With r2SCAN+rVV10, we obtain for α-WLa₂O₆ (biaxially strained by -2.25% in the (001) plane, cell otherwise fixed) an electron band mass of 1.54 m_e.